| Formula | Space group | System | Method | Remark | Result |
|---|---|---|---|---|---|
| quartz (silica) | P3₂21, trigonal | iron substituting for silicon, charge -1, spin 5/2, about C2 symmetry, nucleus: O with 2 Si at 1.60 to 1.62 Å, 4.34 Å from the atom with the most spin, mean of 2 alike | DD-PBE0 on HSE06 geometries | - | isotropic ¹⁷O hyperfine coupling a -0.71 MHz; axial ¹⁷O hyperfine coupling b (A∥ = a + 2b) -0.19 MHz; quadrupole coupling eQVzz/h of ¹⁷O -5.33 MHz; net spin on the atom (in its Voronoi cell) 0.003 electrons |
| interstitial-type H defect near the boundary of non-crystalline HfO₂ on non-crystalline In₃GaZn₂O₈ | - | 3.6 Å from interface 2 in a-In₃GaZn₂O₈, bonded to 1 O for q = +1 and to 1 Ga + 1 In for q = -1, EF at the VBM of a-In₃GaZn₂O₈, relative to H₂ molecules | HISS | one site in one model; its depth differs with its charge; not checked against measurements | formation energy (charge -1) 4.47 eV |
| MoCl₅* dissociation to MoCl₄* + Cl* on B/Mo(110) with 23.2 B atoms/nm² | - | surface cell area 1.12 nm² | r2SCAN+rVV10//rev-vdW-DF2 | the same calculation in rev-vdW-DF2 missed its lab check on clean surfaces' barriers; an adsorbed state may be short-lived; the saddle is mainly another motion than the bond's breaking; further bonds break past the saddle | reverse activation barrier from the separately adsorbed products 3.48 eV |
| clean (110) surface of RuAl | - | C atom (in C4F3; bonded to 2 C, and to Ru of the surface) of reacted hexafluorobutadiene (split into 3 × F (on Al and Ru) and C4F3 (on Al and Ru)), adsorbate coverage of 1.00 per nm² | r2SCAN ΔSCF on r2SCAN+rVV10 geometries | its lab check passed, but had no case like this; other products may be lower | core-level C 1s binding energy (from the Fermi level, calibrated to one measured line) 284.29 eV |
| MFM capacitor at V = 0 (film: Pca21 Hf₀.₅Zr₀.₅O₂ (001), both electrodes: W (110)) | - | 8-cation-plane ordered alloy film, ε_biaxial = +1%, W (bcc) strained to match, abrupt contacts, single-domain state, P vs. cubic fluorite | TASK on r2SCAN+rVV10 geometries | the same calculation in HSE06 missed its lab check | electron barrier (interface that the polarization points away from) 1.91 eV; electron barrier (interface that the polarization points toward) 2.26 eV; hole barrier (interface that the polarization points away from) 3.41 eV; hole barrier (interface that the polarization points toward) 3.06 eV |
| Re segregated to the coincidence interface between Mo(110) and TiN(001) | - | solute replacing the most compressed Mo atom, one per 0.84 nm², 12:10 surface-cell coincidence, 26.2° rotation, strain on TiN -1.9% and -4.1% | r2SCAN | not checked against measurements; an idealized interface, with no sites tried inside the TiN | segregation energy from a substitutional site in bulk Mo (negative if bound) -0.20 eV |
| low-density amorphous InGaZnO₄ (5.53 g/cm³) | - | Ga atom (bonded to 4 O; to 5 O without the defect; 2.80 Å from the defect) at an O vacancy holding two H (charge +2; as one H on metal and a hydroxyl; the missing O was bonded to 1 Ga and 2 Zn; nearest metals Ga at 2.1 Å, Zn at 2.2 Å, Zn at 2.5 Å, Zn at 3.3 Å and Ga at 3.9 Å) | LAK on r2SCAN geometries | such values missed their lab check; a learned potential made the glass | quadrupole coupling C_Q of ⁷¹Ga 19.7 MHz |
| baddeleyite-type hafnium oxide | - | nitrogen–fluorine defect pair (N_O–F_O), charge -1, spin 1/2, on the O site with 4 Hf at a mean 2.20 Å and the O site with 3 Hf at a mean 2.08 Å, about C1 symmetry, nucleus: O with 4 Hf at 2.12 to 2.29 Å, 2.13 Å from the atom with the most spin | r2SCAN on HSE06 geometries | - | quadrupole coupling eQVzz/h of ¹⁷O 0.31 MHz; net spin on the atom (in its Voronoi cell) 0.084 electrons |
| amorphous In-Ga-Zn oxide (In:Ga:Zn = 2:1:3) | - | O atom (neighbours Zn at 1.91 Å (which has 4 O), Zn at 1.91 Å (4 O), Zn at 1.96 Å (4 O), Zn at 2.30 Å (5 O); 2.58 Å from the defect) at an O vacancy (charge +2; the missing O was bonded to 1 In and 2 Zn; nearest metals Zn at 2.2 Å, Zn at 2.3 Å, In at 2.4 Å, Zn at 3.1 Å and In at 3.1 Å) | LAK ΔSCF on r2SCAN geometries | not checked against measurements; a learned potential made the glass; without the cell's charged background, about 0.2 eV higher per unit of positive charge | core-level O 1s binding-energy shift (relative to its element's mean in the defect-free film) -0.30 eV |
| B₆C₃Nb₇ | Cmmm, orthorhombic | structure optimized with r2SCAN, axes chosen so that b > c > a | r2SCAN+SOC + Boltzmann transport with a constant relaxation time | the same calculation in r2SCAN missed its lab check on Hall coefficients for a constant mean free path; so anisotropic that a polycrystal's value can lie far from the mean | ordinary weak-field Hall coefficient at 295 K (negative if electron-like) (field along a) -9.78 ×10⁻¹⁰ m³/C; ordinary weak-field Hall coefficient at 295 K (negative if electron-like) (field along b) -9.39 ×10⁻¹⁰ m³/C; ordinary weak-field Hall coefficient at 295 K (negative if electron-like) (field along c) -5.30 ×10⁻¹⁰ m³/C; ordinary weak-field Hall coefficient at 295 K (negative if electron-like) (averaged over directions) -8.16 ×10⁻¹⁰ m³/C |
| gallium nitride (GaN) | - | fluorine substituting for nitrogen, 1×10²⁰ cm⁻³ neutral defects, fluorine relaxed off-site into a vacancy–interstitial-like configuration, averaged over crystal directions | PBEsol (partly with r2SCAN force constants) + T-matrix and Boltzmann transport | the same calculation in r2SCAN missed its lab check | lattice thermal conductivity at 300 K (free paths limited by boundaries to 20 nm) 15.3 W/(m K); lattice thermal conductivity at 300 K (free paths limited by boundaries to 100 nm) 30.6 W/(m K); lattice thermal conductivity at 300 K (free paths limited by boundaries to 1000 nm) 47.1 W/(m K) |
| ZrCp(NMe2)3 adsorbed on Si(100)-(2×1), with one H on each dimer atom | - | molecular adsorption, coverage 0.85 nm⁻² | RPBE-D3//r2SCAN+rVV10 | not checked against measurements | adsorption energy (negative if bound) -0.62 eV |
| zinc oxide (ZnO) | - | phosphorus substituting for oxygen, ground-state configuration in each charge state | DD-r2SCAN | not checked against measurements | relaxation volume (charge -1, Fermi level at the valence band top) 13.3 Å³; relaxation volume (charge -1, Fermi level at the conduction band bottom) 10.8 Å³; slope of the formation energy with tensile biaxial strain in the (001) plane (charge -1, Fermi level at the valence band top) -118 meV/%; slope of the formation energy with tensile strain under uniaxial stress along [100] (charge -1, Fermi level at the valence band top) -32 meV/% |
| the gas-phase ion-pair formation e⁻ + Ru(CO)4(N2) → Ru(CO)3(N2)⁻ + CO⁺ + e⁻ | - | - | PBE0-D3(BJ)//ωB97X-D3(BJ) | not checked against measurements | thermochemical threshold energy at 0 K 13.60 eV |
| acid dissociation C₃H₈NO₂⁺ ⇌ C₃H₇NO₂ + H⁺ in water | - | ligand, in any protonation state: β-alaninate | ωB97M-V/SMD//B3LYP-D4 with 12 explicit outer waters plus a DLPNO-CCSD(T) correction found without them | the method's mean absolute error on like measurements is 1.0 log units | pKa at 25 °C 2.4 |
| single Ru adatom on β-Si3N4(0001) with 6.0 Si-H and 6.0 NH per nm² | - | surface reactions not excluded | HSE06+D3(BJ)//r2SCAN+rVV10 | the same calculation in r2SCAN+rVV10 missed its lab check; it reacts with the surface, and a lower structure may well be missing | binding energy against the free atom (positive if bound) 2.44 eV |
| freestanding (001)-oriented Hf₀.₅Zr₀.₅O₂ thin film 8 cation layers thick, cut from the ferroelectric orthorhombic Pca2_1 phase | - | spontaneous polarization along c, Hf/Zr/Hf/Zr plane sequence, 2 H₂O/26 Å² adsorbed on each face, 1 H⁺/26 Å² shifted from the + face to the − face | r2SCAN+rVV10 | not checked against measurements; rough, as the bare film leaves this phase | energy change from the bare film (per cell, taking up H2O, negative if favorable) -7.308 eV |
| a-InZnO (In:Zn = 1:1) | - | O atom (bonded to 2 In and 1 Zn; to 3 In and 1 Zn without the defect; 1.60 Å from the defect) at interstitial H (charge +1; as a hydroxyl; nearest metals In at 2.3 Å, Zn at 2.5 Å, In at 2.6 Å, In at 2.6 Å and In at 2.9 Å) | r2SCAN | such values missed their lab check; a learned potential made the glass | quadrupole coupling C_Q of ¹⁷O -3.66 MHz; field-gradient asymmetry η 0.63 |
| B₂Co₃Zr | R3̄m, rhombohedral | after r2SCAN structural relaxation | r2SCAN+SOC + Boltzmann transport with a constant mean free path | the same calculation in r2SCAN missed its lab check; so anisotropic that a polycrystal's value can lie far from the mean | ordinary weak-field Hall coefficient at 295 K (negative if electron-like) (field along a) 4.00 ×10⁻¹⁰ m³/C; ordinary weak-field Hall coefficient at 295 K (negative if electron-like) (field along c) -3.71 ×10⁻¹⁰ m³/C; ordinary weak-field Hall coefficient at 295 K (negative if electron-like) (averaged over directions) 1.43 ×10⁻¹⁰ m³/C |
| bare (0001)-oriented α-Al₂O₃ substrate | - | ordered monolayer of the phosphonic acid C6H6F9O3P (R-PO(OH)2 → RPO3H* + H*, R = 1H,1H,2H,2H-perfluorohexyl, H* on a surface anion), molecules packed at 2.56 per nm², 1 to a cell | optB88-vdW on rev-vdW-DF2 geometries | this kind of calculation missed its lab check; such changes were mostly too negative; protons moved, so the layer isn't quite the equation's product; includes a rearrangement of the surface | change in work function on coating (the step in the vacuum level, with no band bending) 0.48 eV |
| the reaction SiO* → O* + Si* on W(110) | - | - | rev-vdW-DF2 | - | O-Si distance in the transition state (breaking bond) 1.97 Å; magnitude of the transition state's imaginary frequency (rigid slab) 91 cm-1; net Bader charge on the adsorbate in the transition state -0.97 e; zero-point correction to the forward barrier -0.03 eV |
| cluster of 5 Rh atoms on Cu(111) | - | putative global minimum, unreacted with the surface | PBEsol | the same calculation in r2SCAN+rVV10 missed its lab check; the program warned about an electronic state | binding energy per atom against isolated adatoms (positive if bound) 1.07 eV; energy to detach one atom as an isolated adatom 1.28 eV; energy per atom relative to the bulk metal 1.42 eV; binding energy per atom against free atoms (positive if bound) 5.25 eV; energy to split into adsorbed clusters of 3 and 2 atoms 1.83 eV |
| B solute at the (101̄3)[12̄10] STGB in hcp Ru | - | at interstitial sites, 1.5 atoms nm⁻² of solute | r2SCAN | - | shortest B-Ru distance 2.11 Å; Bader charge of the B solute -0.16 e; expansion normal to the boundary, relative to the clean one 0.04 Å |
| splitting of an adsorbed C₂H₂ molecule into 2 CH adspecies on Hf/N-terminated HfN(100) | - | - | rev-vdW-DF2 | not checked against measurements; the program warned about an electronic state | reaction energy (each species adsorbed separately) 1.48 eV |